Computed values

Fe5CoTe6 (R-3) was studied in PBEsol+SOC, where its density of states N(E) averaged over approximately E$_F$ ± 0.4 eV equals 1.131 states/eV per atom, its largest single-site spin moment (m$_{max}$) equals 2.391 μB and its maximum absolute m$_{orb}$ over all atomic sites equals 0.106 μB. KClF$_2$ (R-3m) was studied in SevenNet-l3i5 (machine-learned potential), where its V/N equals 22.5 Å3/atom. Within HSE06 hybrid DFT, Hf$_2$As (I4/mmm) is found to have a density of states N(E) averaged over approximately E$_F$ ± 0.2 eV of 0.476 states/eV per atom and a mean Fermi velocity ⟨v$_F$⟩ of 4.407 10⁵ m/s. BaGa$_2$As$_2$ (R-3m) was studied in MACE-MPA-0 (machine-learned potential), where its polycrystalline shear modulus in the Voigt-Reuss-Hill approximation equals 26.54 GPa, its VRH Young's modulus equals 66.00 GPa, its second-order elastic constant C$_{11}$ equals 77.23 GPa, its second-order elastic constant C$_{12}$ equals 13.96 GPa, its second-order elastic constant C$_{13}$ equals 30.94 GPa and its second-order elastic constant C$_{33}$ equals 83.78 GPa.